Computed values

Compound & Symmetry & Functional & Result \\
\hline
Rh7Ga8 & Pm-3m & the learned potential PET-MAD (at r2SCAN's structures) & ML-potential formation energy E$_{form}$ -0.708 eV per atom; energy above the convex hull of other compositions from a machine-learning potential 8 meV/atom; MLIP pressure at the DFT cell -0.4 GPa \\
Sc2Zr3IrPt2 & Ama2 & the learned potential PET-MAD (at r2SCAN's structures) & ML-potential formation energy E$_{form}$ -0.939 eV per atom; energy above the mixture or the other candidate (machine-learning potential) 49 meV/atom; MLIP pressure at the DFT cell 0.4 GPa \\